Computed values

formula & space group & system & theory & result \\
\hline
La2RhIrGa & P4/nmm & 193Ir Mössbauer spectrum & r2SCAN meta-GGA & quadrupole splitting ΔE$_Q$ of Ir 2.66 mm/s; V$_{zz}$ at the Ir nucleus 17.2 ×10²¹ V/m²; iridium electric field gradient (EFG) asymmetry parameter 0.00 \\
AuP$_2$ & Cmmm, no. 65 & Au-197 Mossbauer data & r2SCAN meta-GGA & quadrupole splitting ΔE$_Q$ of Au 3.97 mm/s; V$_{zz}$ at the Au nucleus 37.2 ×10²¹ V/m²; gold electric field gradient (EFG) asymmetry parameter 0.18 \\
AuRh2Te4 & C2/m & 197Au Mössbauer spectrum & r2SCAN meta-GGA & quadrupole splitting ΔE$_Q$ of Au -1.57 mm/s; V$_{zz}$ at the Au nucleus -14.8 ×10²¹ V/m²; gold electric field gradient (EFG) asymmetry parameter 0.04 \\
Ba$_5$Pd$_2$Au & I4/mcm, no. 140 & Au-197 Mossbauer data & r2SCAN meta-GGA & quadrupole splitting ΔE$_Q$ of Au -1.72 mm/s; V$_{zz}$ at the Au nucleus -16.2 ×10²¹ V/m²; gold electric field gradient (EFG) asymmetry parameter 0.00 \\